r2SCAN ΔSCF on r2SCAN+rVV10 geometries predicts that a surface Al atom (bonded to 3 N; 2.1 Å below the adsorbate-free surface's top heavy atom) beside reacted InMe3 (split into C2H6In (on Al and F) and CH3 (on Al)) on AlN(0001) with 3/4 ML of F (1 ML = one per top-layer Al atom) (coverage 1.00 per nm²) (remark: its lab check passed, but had no case like this; the slab has an unscreened polarization field; the slab's own field lowers the top's lines by roughly 0.55 eV against the substrate's; its calibration, in a metal, may not carry over; other products may be lower) has an Al 2p3/2 BE (vs. E_vac of the adsorbate-free surface, one-point calibration to experiment) of 80.66 eV.